Cs2AgICl4 in Imma
functional: r²SCAN+rVV10
Cl 3p electron count per atom (filled states): 5.6
centroid of the occupied Cl 3p PDOS (E_VBM = 0): -2.36 eV

monoclinic As2Te3
functional: r²SCAN+rVV10
Te 5p electron count per atom (filled states): 4.1
centroid of the occupied Te 5p PDOS (E_VBM = 0): -2.65 eV

Ba2Cu3AgAs4 in P-4m2
functional: DFT (r2SCAN)
As 4s electron count per atom (filled states): 1.8
arsenic 4s band centre (filled states only, Fermi level at zero): -10.73 eV
As 4p electron count per atom (filled states): 4.2
arsenic 4p band centre (filled states only, Fermi level at zero): -2.84 eV

Tl3AcSc2Te6 in C2/m
functional: r²SCAN+rVV10
Ac 5f electron count per atom (filled states): 0.5
centroid of the occupied Ac 5f PDOS (E_VBM = 0): -3.63 eV
Te 5s electron count per atom (filled states): 1.7
centroid of the occupied Te 5s PDOS (E_VBM = 0): -11.21 eV
Te 5p electron count per atom (filled states): 4.5
centroid of the occupied Te 5p PDOS (E_VBM = 0): -2.72 eV

Y4InSn3 in Pmm2
functional: DFT (r2SCAN)
Sn 5s electron count per atom (filled states): 1.3
tin 5s band centre (filled states only, Fermi level at zero): -7.66 eV
Sn 5p electron count per atom (filled states): 3.0
tin 5p band centre (filled states only, Fermi level at zero): -2.44 eV

NiIn3Sn in C2/m
functional: DFT (r2SCAN)
Sn 5s electron count per atom (filled states): 1.5
tin 5s band centre (filled states only, Fermi level at zero): -6.81 eV
Sn 5p electron count per atom (filled states): 2.5
tin 5p band centre (filled states only, Fermi level at zero): -3.11 eV

Sc6GeTe3S2 in C2/m
functional: DFT (r2SCAN)
Te 5s electron count per atom (filled states): 1.7
tellurium 5s band centre (filled states only, Fermi level at zero): -12.40 eV
Te 5p electron count per atom (filled states): 4.7
tellurium 5p band centre (filled states only, Fermi level at zero): -3.99 eV
S 3p electron count per atom (filled states): 4.8
sulfur 3p band centre (filled states only, Fermi level at zero): -5.54 eV

BaPtO3 in P63cm
functional: DFT (r2SCAN)
Ba 5p electron count per atom (filled states): 5.9
centroid of the occupied Ba 5p PDOS (E_VBM = 0): -11.68 eV
Pt 5d electron count per atom (filled states): 7.7
centroid of the occupied Pt 5d PDOS (E_VBM = 0): -3.93 eV
O 2p electron count per atom (filled states): 5.0
centroid of the occupied O 2p PDOS (E_VBM = 0): -3.37 eV